Simulation summary

[HISS] Ni3CuAl2 (P3m1, trigonal), (11-20) in-plane biaxial strain of -1.2%: density of states within about 0.2 eV of the Fermi energy = 0.343 states/eV per atom, strain-induced change in total energy = 2.832 meV/atom, mean in-plane stress σ∥ (positive = tensile) = -3.207 GPa